Calculated properties

rev-vdW-DF2 predicts that EtCp adsorbed on Ir(211) has a shortest C-Ir distance (adsorbate C, surface Ir) of 2.16 Å and a maximum C-C bond length within the adsorbate of 1.53 Å.

rev-vdW-DF2 predicts that CH₂CHCCH* on Al/Ir-terminated IrAl(110) has a shortest C-Ir distance (adsorbate C, surface Ir) of 2.08 Å, a shortest C-Al distance (adsorbate C, surface Al) of 2.23 Å, a d_max(C-H) within the adsorbate of 1.10 Å and a maximum C-C bond length within the adsorbate of 1.51 Å.